Calculated properties

formula, case, theory, remark, activation energy for W vacancy migration along [010] [eV], activation energy for W vacancy migration along [-100] [eV]
W self-diffusion along the coincidence interface of W(001) with TiN(001), "8:9 lattice match, 45° rotation, strains of -0.2% and -0.2% in TiN", RPBE, the same calculation in r2SCAN missed its lab check; an idealized interface, 2.70, 2.70